{"formula": "Sr4AsSe2I", "sg": "P2/m, #10", "xc": "PET-OMat-S+D3(BJ) (machine-learned potential)", "V/N [A^3/atom]": 32}
{"formula": "GaAl2ScN4", "sg": "Pmm2, #25", "xc": "HSE06", "calculated band-gap energy [eV]": 3.8}
{"formula": "PbZnTe2", "sg": "Cm", "xc": "optB88-vdW", "V/N [A^3/atom]": 35}
{"formula": "Ta2Ba3O8", "sg": "R-3m, #166", "xc": "PBEsol", "lowest q = 0 optical phonon frequency ν_opt (minus sign if imaginary) [cm^-1]": -61.28, "mean electronic dielectric constant ε∞": 3.776, "direction-averaged n(0)": 1.943, "linear birefringence (e-ray index minus o-ray index)": 0.035}